r2SCAN+D4 predicts that monoclinic AlVTe2O8 (space group P2_1/c) has a compression modulus of 52 GPa.

r²SCAN predicts that Zr3MoC4 (space group R-3m) has a compression modulus of 258 GPa.

GGA-PBEsol predicts that tetragonal Mg2ZnN2 (space group I4/mmm) has a compression modulus of 88 GPa.

r²SCAN gives cubic RbHgZnF6 (space group F-43m) a compression modulus of 77 GPa.

r2SCAN+rVV10 predicts that monoclinic CsGeCl3 (space group P2_1/c) has a compression modulus of 11 GPa.

r²SCAN predicts that monoclinic CsTlZrTe2Se (space group P2_1/c) has a compression modulus of 15 GPa.

r2SCAN+rVV10 predicts that orthorhombic Ir2Te5 (space group Pnnm) has a compression modulus of 82 GPa.

r2SCAN+rVV10 gives trigonal CoGaTe3 (space group P-3m1) a compression modulus of 40 GPa.

r2SCAN+U gives cubic WO2 (space group Fm-3m) a compression modulus of 306 GPa.

r²SCAN predicts that perovskite-type Sc3InB has a compression modulus of 83 GPa.

r2SCAN+U predicts that monoclinic Li2NiHfO4 (space group P2/m) has a compression modulus of 118 GPa.

r²SCAN gives CuAl2S4 (space group Fd-3m) a compression modulus of 94 GPa.

r2SCAN+rVV10 predicts that rhombohedral LuCuZn2Te4 (space group R3m) has a compression modulus of 52 GPa.

r²SCAN gives Li2NiCuH6 (space group Fm-3m) a compression modulus of 84 GPa.

r²SCAN predicts that orthorhombic LiTi3N4 (space group Cmmm) has a compression modulus of 243 GPa.

r²SCAN gives hexagonal VSe (space group P6_3/mmc) a compression modulus of 84 GPa.

r²SCAN gives InBO2 (space group P41) a compression modulus of 23 GPa.

GGA-PBEsol predicts that cubic CaYNi2H6 (space group Fm-3m) has a compression modulus of 117 GPa.

r²SCAN predicts that YCoB4 (space group Pbam) has a compression modulus of 202 GPa.

r2SCAN+rVV10 gives triclinic Sr2RuC18H18Br2Cl4 (space group P-1) a compression modulus of 44 GPa.

r2SCAN+U+rVV10 gives rhombohedral TiV2O7 (space group R-3) a compression modulus of 26 GPa.

r2SCAN+rVV10 predicts that orthorhombic As2S3 (space group Pmn2_1) has a compression modulus of 18 GPa. Experiment gives As2S3 (amorphous) a bulk modulus of 13 GPa.

r²SCAN gives hexagonal AlZr3N2 (space group P6_3/mmc) a compression modulus of 177 GPa.

r2SCAN+rVV10 gives LiCuGa2 (space group Fm-3m) a compression modulus of 81 GPa.